Calculated properties

| Compound | Space group | System | Method | Remark | ⁹¹Zr dipolar hyperfine term T (A∥ = a_iso + 2T) [MHz] |
|---|---|---|---|---|---|
| HZO | Pc | tungsten replacing hafnium (W(Hf)), polar orthorhombic phase, Hf and Zr in alternate (001) planes, charge -1, spin 3/2, about C1 symmetry, nucleus: Zr with 7 O at 2.05 to 2.29 Å, 3.42 Å from the atom with the most spin | DD-PBE0 on HSE06 geometries | hardly checked against measurements for such a metal; the isotropic part lacks core polarization | -0.28 |
| monoclinic zirconia | P2_1/c | complex formed by the hydrogen interstitial and scandium replacing zirconium (H(i)–Sc(Zr)), charge +1, spin 1/2, about C1 symmetry, nucleus: Zr with 7 O at 2.02 to 2.29 Å, 2.18 Å from the atom with the most spin | DD-PBE0 on HSE06 geometries | a lower, rearranged state exists; the isotropic part lacks core polarization | 0.48 |